{"compound": "AlH2(iPr-amd) adsorbed on Al-terminated NiAl(100)", "system": "iPr-amd: N,N'-diisopropylacetamidinate", "method": "rev-vdW-DF2", "remark": "some starts fell apart, so it may be short-lived", "d_Al–N of the adsorbed species [Å]": 2.02, "max. Al-H bond length (adsorbate) [Å]": 1.79}